## Co6Zn2CN [P4/mmm]
r²SCAN results
mean Bader basin volume V$_{Bader}$ of Co: 10.6 Å3
mean Bader basin volume V$_{Bader}$ of Zn: 11.9 Å3
mean Bader basin volume V$_{Bader}$ of C: 7.8 Å3
mean Bader basin volume V$_{Bader}$ of N: 7.7 Å3